DFT results

Task: estimate the r²SCAN result for ZnSc3Ga3O10 (P2/m, monoclinic).
Answer: crystallographic density D_x 5.01 g/cm3, formation energy with respect to competing phases 30 meV/atom and cohesive energy (E_coh) 5.78 eV/atom